Simulation summary

formula  system  theory  remark  result
the reaction Rh(EtCp)(chd)* → Rh(cyclo[C(CHCH3)CHCHCHCH])(chd)* + H* on Rh(111) precovered with 10.2 H per nm²  1.57 nm² cell, chd: 1,3-cyclohexadiene  optB88-vdW//rev-vdW-DF2  the same calculation in rev-vdW-DF2 missed its lab check on clean surfaces' barriers; any barrier to entering the layer is left out  apparent activation energy relative to the gas-phase reactant -0.87 eV
reaction Ru(CH2CHCHCH2)(PhEt)* → Ru(CH2CHCHCH)(PhEt)* + H* on Ru(0001) precovered with 1.3 PhEt per nm²  1.59 nm² cell, PhEt: ethylbenzene  RPBE//rev-vdW-DF2  -  apparent activation energy relative to the gas-phase reactant 1.38 eV; transition-state destabilisation relative to the clean surface, both energies referenced to the gas (positive = less stable) 0.94 eV
*BH3 → *BH2 + *H on Mo(110) predosed with oxygen to 10.7 atoms nm⁻²  1.12 nm² surface supercell  RPBE//rev-vdW-DF2  the layer has a lower arrangement that the search missed; the barrier may be far too high, as the path may not begin at the reactant's lowest pose; the layer rearranges into a higher form than its reference, and a lower one may exist; the barrier may be too low, as DFT didn't follow the whole path; any barrier to entering the layer is left out  apparent activation energy relative to the gas-phase reactant -0.49 eV